First-principles data

[HSE] diamond cubic Si (space group Fd-3m), (Se_Si + Se_Si) complex, net magnetization 0 μB (q = +2), 1 μB (q = +1) (remark: such energies were too low in their lab check): vertical emission energy for radiative electron capture at charge state +2 = 0.36 eV, vertical photoionization energy for electron emission from charge state +1 = 0.40 eV, Eem for hole capture at q = +1 (vertical, if radiative) = 0.73 eV, vertical hole photoionization energy of the defect in charge state +2 = 0.78 eV
[HISS] monoclinic HfO₂ (space group P2₁/c), Hg_Hf center, spin state with total moment 1 μB for defect charge -3 and 0 μB for defect charge -4, metastable form of the defect at charge -3 (remark: one charge is never the lowest (negative U); it has rearranged away from the named sites; the host also self-traps holes; such values missed their lab check): Eem for hole capture at q = -4 (vertical, if radiative) = 3.14 eV, vertical hole photoionization energy of the defect in charge state -3 = 6.28 eV
[r²SCAN] α-quartz SiO₂, Sb_Si center, spin state with total moment 1 μB for defect charge 0 and 0 μB for defect charge -1, metastable form of the defect at charge 0 (remark: such energies were too low in their lab check): vertical emission energy for radiative electron capture at charge state 0 = 1.84 eV, vertical photoionization energy for electron emission from charge state -1 = 4.62 eV, Eem for hole capture at q = -1 (vertical, if radiative) = 1.98 eV, vertical hole photoionization energy of the defect in charge state 0 = 4.76 eV
[HSE] CuAu-I ordered InGaAs2 (space group P-4m2), As on In's site, net spin 0 μB at charge +2 and 1 μB at charge +1 (remark: such energies were too low in their lab check): vertical emission energy for radiative electron capture at charge state +2 = 0.07 eV, vertical photoionization energy for electron emission from charge state +1 = 0.40 eV, Eem for hole capture at q = +1 (vertical, if radiative) = 0.23 eV, vertical hole photoionization energy of the defect in charge state +2 = 0.56 eV
[HSE] 4H-SiC (space group P6₃mc), Ga_Si center, at the h site of Si, total magnetic moment 1 μ_B for q = 0 and 0 μ_B for q = -1 (remark: such energies were too low in their lab check): vertical emission energy for radiative electron capture at charge state 0 = 2.62 eV, vertical photoionization energy for electron emission from charge state -1 = 3.08 eV, Eem for hole capture at q = -1 (vertical, if radiative) = 0.06 eV, vertical hole photoionization energy of the defect in charge state 0 = 0.52 eV
[r²SCAN] hexagonal GaN, (Sn_Ga + V_Ga) complex, net magnetization 3 μB (q = +1), 2 μB (q = 0) (remark: the spin is unsure; such energies were too low in their lab check): vertical emission energy for radiative electron capture at charge state +1 = 1.60 eV, vertical hole photoionization energy of the defect in charge state +1 = 0.77 eV
[HSE] β-Si₃N₄ (space group P6₃/m), C_N center, N site in a shell of 3 Si, mean radius 1.73 Å, charge states 0 and -1 with net moments of 1 μB and 0 μB respectively, the -1 state being metastable (remark: such energies were too low in their lab check): vertical emission energy for radiative electron capture at charge state 0 = 2.44 eV, vertical photoionization energy for electron emission from charge state -1 = 4.13 eV, Eem for hole capture at q = -1 (vertical, if radiative) = 1.64 eV, vertical hole photoionization energy of the defect in charge state 0 = 3.32 eV
[HISS] zincblende Si₀.₅Ge₀.₅, Cd_Si center, alloy with ordered site occupancy, spin-only moment 2 μ_B at charge state 0, 1 μ_B at charge state -1 (remark: the spin is unsure; such values missed their lab check): vertical emission energy for radiative electron capture at charge state 0 = 0.79 eV, vertical photoionization energy for electron emission from charge state -1 = 1.08 eV, Eem for hole capture at q = -1 (vertical, if radiative) = 0.27 eV, vertical hole photoionization energy of the defect in charge state 0 = 0.56 eV
[DD-r2SCAN] β-Ga2O3 (space group C2/m), Cr on Ga's site, on the Ga site with 4 O neighbours at a mean 1.84 Å, net spin 0 μB at charge +3 and 1 μB at charge +2 (remark: such values missed their lab check): vertical emission energy for radiative electron capture at charge state +3 = 3.60 eV